Simulation summary

Mo-Ru-Rh-Co compound MoRuRhCo (Pm, monoclinic), neutral antisite Co on the Mo sublattice (site 1 of 2), simulation box of 32 atoms
functional: vdW-DF2
DOS near E_F (about ±0.4 eV): 0.945 states/eV per atom
spin polarisation near the Fermi level: -0.08 %
net spin magnetization integrated over the cell: 5.626 μB
maximum site-projected spin moment: 1.502 μB

calcium rhodium oxide CaRh₃O₄ (Pm-3n, cubic), F-for-O substitution, 1 out of 16
functional: r2SCAN
DOS near E_F (about ±0.4 eV): 0.731 states/eV per atom

PbFCl-type europium(III) oxychloride, H-for-O substitution, 1 out of 8
functional: r2SCAN
DOS near E_F (about ±0.4 eV): 0.531 states/eV per atom
spin polarisation near the Fermi level: 100 %
net spin magnetization integrated over the cell: 49 μB
maximum site-projected spin moment: 6.148 μB

Y₄CNSe₂ (P2/m, monoclinic), S-for-N substitution, 1 out of 4
functional: LDA
DOS near E_F (about ±0.4 eV): 0.275 states/eV per atom

Y-Cu compound Y₃Cu (P4/mmm, tetragonal), Au-for-Cu substitution, 25% Au-doped
functional: r2SCAN
DOS near E_F (about ±0.4 eV): 1.281 states/eV per atom

Sr-Ca-Pt-Al compound SrCaPt₂Al₆ (Amm2, orthorhombic)
functional: BLYP
DOS near E_F (about ±0.4 eV): 0.468 states/eV per atom
formation energy referenced to the I4mm phases of SrPtAl₃ and CaPtAl₃: 2.854 meV per atom

titanium selenide Ti₃Se₅ (P-1, triclinic), neutral vacancy on the Ti sublattice (site 4 of 4), simulation box of 32 atoms
functional: PBEsol
DOS near E_F (about ±0.4 eV): 0.501 states/eV per atom

rock-salt scandium monosulphide (Fm-3m, cubic), Hf-for-Sc substitution, 1 out of 16
functional: HSE06
DOS near E_F (about ±0.4 eV): 0.445 states/eV per atom

Ba2Pd4AuSn3 (P-4m2)
functional: PBEsol
DOS near E_F (about ±0.4 eV): 0.538 states/eV per atom

calcium platinum palladium silicide Ca₂Pt₃PdSi₄ (C222, orthorhombic), neutral antisite Pd on the Ca sublattice, simulation box of 30 atoms
functional: r2SCAN
DOS near E_F (about ±0.4 eV): 0.400 states/eV per atom

Sr-In-Bi compound SrInBi₂ (P4/mmm, tetragonal)
functional: r2SCAN+D4
DOS near E_F (about ±0.4 eV): 0.448 states/eV per atom

WTi₇Si₅Ge₃ (Pm, monoclinic), neutral vacancy on the Ti sublattice (site 6 of 7), simulation box of 32 atoms
functional: HSE06
DOS near E_F (about ±0.4 eV): 0.429 states/eV per atom